Computed values

compound	system	functional	remark	increase in potential energy at t = 278.82 fs [eV]
monoclinic ZrO2(-111), initially bare, with O replaced by 2 F at 10.5 per nm²	recoil ejection of ZrF from the surface, kick along the outward normal to the group ZrF as a whole with ligands that it shared with its neighbours, which has 3 Zr-O, 4 Zr-F and 1 F-Zr bonds to the surface and whose Zr lies 4.33 Å below the highest atom, 1.33 nm² cell at 0 K, one trajectory after a recoil of 19.78 eV	r2SCAN molecular dynamics	may be off, as the trajectory didn't conserve energy well	11.26